DFT results

the reactant complex of the gas-phase ligand exchange Co(acac)2 + SiH2I2 → Co(acac)I + SiH2IOC(CH3)(CHC(CH3)(O)), quartet; acac: acetylacetonate; ωB97X-D3(BJ); Co-O bond length (bond that breaks during the reaction) 1.95 Å; Mayer bond order of the reaction's scissile Co–O bond 0.94; Si-I bond length (bond that breaks during the reaction) 2.41 Å; Mayer bond order of the reaction's scissile Si–I bond 1.16; Co–I distance (bond formed in the reaction) 4.19 Å; Co-I Mayer bond order (bond formed by the reaction) 0.00